HSE06 predicts that Cu₆SbAsS₈ (space group #111) has a theoretical VBM–CBM gap of 0.5 eV.